First-principles data

| Crystal | Theory | Remark | Thermodynamic threshold energy at 0 K [eV] |
|---|---|---|---|
| gas-phase dissociative ionization e⁻ + GaH2(NMe2) → GaH2 + NMe2⁺ + 2 e⁻ | r2SCAN-D4//ωB97X-D3(BJ) | not checked against measurements; a ground state's spin is unsure; the ion is taken intact, though it has a lower isomer | 11.83 |
| dissociative electron ionisation of an isolated SeH(SH) molecule giving neutral Se(SH), H⁺ and 2 outgoing electrons | PBE0-D3(BJ)//ωB97X-D3(BJ) | not checked against measurements | 16.38 |
| reaction SnH(NH2)3(g) + e⁻ → Sn(NH2)3⁺(g) + H(g) + 2e⁻ | B2GP-PLYP-D3(BJ)//ωB97X-D3(BJ) | not checked against measurements; a structure keeps a stray imaginary mode | 9.46 |
| fragmentation of an isolated GeH(OH)3 molecule into GeH(OH)2⁻ and OH upon electron attachment | B2GP-PLYP-D3(BJ)//ωB97X-D3(BJ) | not checked against measurements | 2.64 |
| the gas-phase ion-pair formation e⁻ + GaF → Ga⁺ + F⁻ + e⁻ | ωB97M-V//ωB97X-D3(BJ) | not checked against measurements | 8.55 |
| gas-phase ion-pair dissociation e⁻ + RuI4 → RuI3⁺ + I⁻ + e⁻ | PBE0-D3(BJ)//ωB97X-D3(BJ) | not checked against measurements; a ground state's spin is unsure | 7.12 |
| gas-phase dissociative ionization e⁻ + BCpCl2 → BCpCl⁺ + Cl + 2 e⁻ | ωB97M-V//ωB97X-D3(BJ) | not checked against measurements | 9.90 |
| gas-phase ion-pair formation e⁻ + Ta(OEt)5 → Ta(OEt)4⁺ + OEt⁻ + e⁻ | PBE0-D3(BJ)//ωB97X-D3(BJ) | not checked against measurements | 7.06 |